Formula & System & Theory & Remark & Adsorption energy for molecular (undissociated) adsorption, negative if favorable [eV] \\
\hline
pristine W(110) & MoOF4 adsorbed on a full inhibitor layer of aniline (bound by aniline → C6H6N* + ½ H2; 2.0 per nm²), cell footprint 1.48 nm² & r2SCAN+rVV10 & not checked against measurements & -4.53 \\
a-SiO2 with an OH site density of 4.1 sites/nm² & (cyclopentadienyl)tris(dimethylamido)zirconium adsorbed, cell footprint 1.45 nm² & r2SCAN+rVV10 & not checked against measurements; one patch of a glass that a learned potential made; the slab has a lower form & -1.37 \\
pristine Ru(0001) & (benzene)(1,3-cyclohexadiene)ruthenium adsorbed on a full inhibitor layer of aniline (bound by aniline → C6H6N* + ½ H2; 1.9 per nm²), less one molecule per cell,, cell footprint 1.57 nm² & optB88-vdW//r2SCAN+rVV10 & not checked against measurements & -2.32 \\
pristine Cu(111) & octylphosphonic acid adsorbed, cell footprint 1.48 nm² & optB88-vdW//r2SCAN+rVV10 & not checked against measurements; crowded by its periodic images & -1.69 \\
amorphous Si3N4 with 4.3 NH2 and 4.3 NH per nm² & HfCl4 adsorbed on a full inhibitor layer of benzoic acid (bound by PhCOOH + NH2* → C7H5O2* + NH3; 4.3 per nm²), less one molecule per cell,, 1.16 nm² cell & rev-vdW-DF2//r2SCAN+rVV10 & not checked against measurements; one patch of a glass that a learned potential made; the slab has a lower form & -0.51 \\
a-HfO2 with an OH site density of 6.7 sites/nm² & dimethylbis(methylcyclopentadienyl)hafnium adsorbed on a full inhibitor layer of (dimethylamino)trimethylsilane (bound by SiMe3(NMe2) + H* → SiC3H9* + C2H7N; 2.5 per nm²), cell footprint 1.19 nm² & r2SCAN+rVV10 & not checked against measurements; one patch of a glass that a learned potential made & -0.75 \\
a-Al2O3 with an OH site density of 7.2 sites/nm² & bis(cyclopentadienyl)dihydridomolybdenum adsorbed on a full inhibitor layer of bis(dimethylamino)dimethylsilane (bound by SiMe2(NMe2)2 + H* → SiC4H12N* + C2H7N; 1.8 per nm²), less one molecule per cell,, cell footprint 1.11 nm² & r2SCAN+rVV10 & not checked against measurements; one patch of a glass that a learned potential made; the slab has a lower form & -1.11 \\
TiN(111) fully covered by NH groups sitting where the next N atoms would be & MoO2Cl2 adsorbed, cell footprint 0.93 nm² & RPBE//r2SCAN+rVV10 & not checked against measurements; crowded by its periodic images; the adsorbed molecule is an ion & -0.29 \\